Calculated properties

Q: What does r²SCANh give for CdAsP (I212121)?
A: The calculated band-gap energy is 1.3 eV.